{"compound": "MgZnO2", "space_group": "P3m1", "system": "-1.5% biaxial strain in the (0001) plane", "method": "PBEsol", "ΔE vs. the undeformed cell [meV per atom]": 3.652, "mean in-plane stress σ∥ (positive = tensile) [GPa]": -3.182}
{"compound": "trigonal La5ScO9", "space_group": "P3m1, No. 156", "method": "MACE-MPA-0+D3(BJ) (machine-learned potential)", "remark": "without LO-TO splitting", "highest phonon wavenumber at q = 0 (without LO–TO splitting) [cm^-1]": 590}
{"compound": "hexagonal NbMo3N4", "space_group": "P-6m2, No. 187", "system": "P-6m2 site ordering, fraction of unlike pairs = 6%", "method": "r2SCAN", "calculated VBM–CBM gap [eV]": 0.0}
{"compound": "lanthanum diiodide", "system": "free-standing 2D crystal, +1.6% in-plane biaxial strain", "method": "PBE+D3", "E_vac − EF [eV]": 3.8}